beta-silicon nitride, titanium–carbon defect pair (Ti_Si–C_Si), N↑ − N↓ equivalent to 0 μB at q = -2 and 1 μB at q = -3, higher-lying local minimum at q = -2; HSE06 (remark: it has rearranged away from the named sites; such energies were too low in their lab check); vertical emission energy if radiative (electron capture at charge -2): 0.58 eV; vertical photoionization energy (electron release from charge -3): 1.98 eV; vertical emission energy if radiative (hole capture at charge -3): 3.79 eV; vertical photoionization energy (hole release from charge -2): 5.19 eV